Simulation summary

When B interstitial at the (112)[1-10] symmetric tilt GB in C11b WSi2 (one solute atom per 0.82 nm²) is calculated with r2SCAN meta-GGA (remark: not checked against measurements), the ΔE_seg,FS of an interstitial solute from bulk WSi2, no solute repositioning after cleavage (negative if bound) is -1.96 eV.